First-principles data

[r²SCAN] Sc-Co-Al compound Sc3Co2Al4 (space group #174): density of states within about 0.4 eV of the Fermi energy = 0.480 states/eV per atom, near-EF spin polarization = -5.47 %, maximum local spin moment = 0.718 μ_B
[r2SCAN+rVV10] BaRh2Sb (barium rhodium antimonide) (space group #166), (10-10) face, 6.5-Å-thick slab: workfunction = 3.6 eV
[r²SCAN] ordered Ta2W2.5Mo0.5 (space group #123), substitutional Ti impurity at the Ta site (Ti_Ta) (site 1 of 2), 1 of 16 replaced: density of states within about 0.4 eV of the Fermi energy = 0.623 states/eV per atom
[r²SCAN] Au2Sb (gold antimonide) (space group #194), substitutional Si impurity at the Sb site (Si_Sb), 1 of 8 replaced: density of states within about 0.4 eV of the Fermi energy = 0.362 states/eV per atom
[r2SCAN+D3(BJ)] KInO2 (space group R-3m), Al substituting for In, 1 in 7: ΔE_sub = -2.6 eV
[GGA-PBEsol] RuGaF6 (space group R-3), neutral Li interstitial, 32-atom cell: total magnetic moment per cell = 3 μ_B, maximum local spin moment = 0.600 μ_B
[BEEF-vdW] Yb-Hg compound YbHg (space group #221), substitutional Sc impurity at the Yb site (Sc_Yb), 1 of 16 replaced: density of states within about 0.4 eV of the Fermi energy = 0.533 states/eV per atom
[HSE] scheelite-type ScLiF4(001) slab, 5.0-Å-thick slab: VBM depth below vacuum = 10.7 eV
[WC] Sc-Li-Al-Ga compound Sc4Li2AlGa3 (space group #38): density of states within about 0.4 eV of the Fermi energy = 0.758 states/eV per atom
[GGA-PBEsol] TaNb2VN4 (space group Pmm2), Ti substituting for Ta, 1 in 4: ΔE_sub = -0.6 eV
[r²SCAN] Fe10O11 (space group P-1) (remark: not the ground state): lattice constant a = 5.130 Å, lattice constant b = 6.620 Å, length of lattice vector c = 6.832 Å
[GGA-PBEsol] Ir-Co compound Ir3Co4 (space group #2) (remark: without LO-TO splitting): maximum zone-center phonon frequency (no LO-TO splitting) = 268 cm-1